First-principles data

binary-encounter-Bethe (BEB) theory on Hartree-Fock orbitals with an ωB97M-V threshold predicts that gaseous Y(iPr-fmd)3 (name: tris(N,N'-diisopropylformamidinato)yttrium) (remark: not checked against measurements) has a total electron impact ionisation cross-section at 50 eV of 64.6 Å², a total electron impact ionisation cross-section at 70 eV of 69.2 Å², a total electron impact ionisation cross-section at 100 eV of 67.8 Å², a total electron impact ionisation cross-section at 200 eV of 54.3 Å², a total electron impact ionisation cross-section at 500 eV of 32.0 Å² and a total electron impact ionisation cross-section at 1000 eV of 19.4 Å².

binary-encounter-Bethe (BEB) theory on G0W0 levels//ωB97X-D3(BJ) predicts that gaseous TiCl(NMe2) (name: chloro(dimethylamido)titanium) (remark: not checked against measurements) has a total electron impact ionisation cross-section at 50 eV of 15.8 Å², a total electron impact ionisation cross-section at 70 eV of 16.6 Å², a total electron impact ionisation cross-section at 100 eV of 16.0 Å², a total electron impact ionisation cross-section at 200 eV of 12.7 Å², a total electron impact ionisation cross-section at 500 eV of 7.43 Å² and a total electron impact ionisation cross-section at 1000 eV of 4.50 Å².

binary-encounter-Bethe (BEB) theory on G0W0 levels//ωB97X-D3(BJ) gives gaseous ZrEtCl (name: chloro(ethyl)zirconium) (remark: not checked against measurements; a ground state's spin is unsure) a total electron impact ionisation cross-section at 50 eV of 15.8 Å², a total electron impact ionisation cross-section at 70 eV of 16.1 Å², a total electron impact ionisation cross-section at 100 eV of 15.2 Å², a total electron impact ionisation cross-section at 200 eV of 11.6 Å², a total electron impact ionisation cross-section at 500 eV of 6.61 Å² and a total electron impact ionisation cross-section at 1000 eV of 3.96 Å².

binary-encounter-Bethe (BEB) theory on G0W0 levels//ωB97X-D3(BJ) predicts that gaseous Ba(OH) (name: hydroxobarium) (remark: not checked against measurements; too low, as an outer core shell is left out) has a total electron impact ionisation cross-section at 50 eV of 8.53 Å², a total electron impact ionisation cross-section at 70 eV of 7.95 Å², a total electron impact ionisation cross-section at 100 eV of 7.08 Å², a total electron impact ionisation cross-section at 200 eV of 5.11 Å², a total electron impact ionisation cross-section at 500 eV of 2.84 Å² and a total electron impact ionisation cross-section at 1000 eV of 1.69 Å².